Computed values

r2SCAN+rVV10 predicts that ThFeCo3Sn3Sb9 in R3, no. 146 has a calculated energy band gap of 0.50 eV.
r2SCAN+rVV10 predicts that a Mg3Nb6O11(10-10) slab in P-3m1, no. 164 has a γ_surf of 1.98 J/m^2.